Calculated properties

formula; symmetry; case; theory; remark; result; observed
lithium potassium tungstate; Cc; temperature: 300; Boltzmann equation in r2SCAN; -; mean width of the phonons, as a share of their frequency, in r2SCAN at 300 K 20.9 %; -
K2Bi2Ta2WO12; Ama2; -; DFT-r2SCAN; -; volume 13.4 Å³/atom; -
LuTa3C3N; P4/nmm; -; DFT (LDA); -; net moment 0.00 μB/atom; -
Pd2CuGa; Cmcm; -; DFT-r2SCAN; -; volume 13.7 Å³/atom; -
Mg5Hg3; P63/mcm; -; r2SCAN, for the best-conducting or the mean polarisation; -; energy of the lowest plasmon for the best-conducting or the mean polarisation 10.52 eV; -
magnesium chloride; R-3m; -; PBE, averaged at 300 K; -; mean hole mass 3.936 mₑ; -
Ag3TeI; Pmm2; -; DFT-PBE; -; "density 6.23 g/cm³; energy above competing phases 74 meV/atom; cohesive energy 2.33 eV/atom"; -
MgGe2Se2; P-3m1; -; DFT-HSE06; -; calculated band gap 0.60 eV; -
Tb2Ni3Si10; Cmmm; -; DFT-r2SCAN; 4f moments left out; net moment 0.00 μB/atom; -
CuBe2GaS4; I-4; temperature: 300, bands: hse06, carriers: holes, doping: 19; AMSET (r2SCAN's bands fitted to HSE06's, with spin-orbit coupling); -; Seebeck coefficient with 10¹⁹ holes per cm³ at 300 K by AMSET 396 μV/K; -
YPaOs2Ge4; Immm; -; DFT-r2SCAN; -; energy of formation -0.53 eV/atom; -
ZnIn2S4; P63mc; -; HSE06+D3; -; energy of formation -0.72 eV/atom; -
NaBiP2Se6; P21; -; r2SCAN+rVV10; -; energy of formation -0.44 eV/atom; -
RbY2H6; I4/mmm; -; DFT-r2SCAN; -; "density 3.45 g/cm³; energy above competing phases 102 meV/atom; cohesive energy 3.09 eV/atom; states at Fermi level 0.24 per eV per atom"; -
Pd3Ga5Si; Imm2; -; r2SCAN, for the best-conducting or the mean polarisation; -; energy of the lowest plasmon for the best-conducting or the mean polarisation 15.12 eV; -
Cs4Pb4Cl3F9; P4mm; -; DFT-PBEsol; -; density 5.22 g/cm³; -
strontium metaantimonate; R32; -; DFT-HSE06; -; net moment 0.00 μB/atom; -
strontium pyrophosphate; Pnma; -; DFT-HSE06; -; calculated least direct gap 6.99 eV; -
lead(II) thiocyanate; C2/c; -; r2SCAN+rVV10; -; "density 4.18 g/cm³; energy above competing phases 250 meV/atom; cohesive energy 4.85 eV/atom"; density = 3.82 g/cm³ (298 K)
Mg3HfPd4; Im-3m; -; DFT-PBEsol; -; net moment 0.00 μB/atom; -
SrHgO2; R-3m; -; r2SCAN+rVV10; -; "density 6.69 g/cm³; energy above competing phases -131 meV/atom; cohesive energy 3.97 eV/atom"; -
Mg3AsP; R-3; -; DFT-HSE06; -; calculated least direct gap 1.69 eV; -
RbLiHfTe3; P21/m; -; DFT-r2SCAN; -; energy of formation -1.16 eV/atom; -
RbCuSe; P63/mmc; -; an independent-particle absorption spectrum (r2SCAN+rVV10, shifted to HSE06's gap); -; "birefringence at 589 nm 0.528; refractive index at 589 nm 2.49; calculated height of the onset of absorption above the band gap 0.00 eV"; -